{"formula": "GaN in the flat-layer P6_3/mmc-type hexagonal structure (planarity imposed), 8.33% of cation sites occupied by Y", "case": "epitaxially strained to the (0001) plane of the wurtzite phase at -2% biaxial strain, single Ga44Y4N48 SQS", "xc": "DFT-PBEsol", "remark": "not checked against measurements", "lattice constant a [Å]": 3.171, "lattice constant c [Å]": 5.617}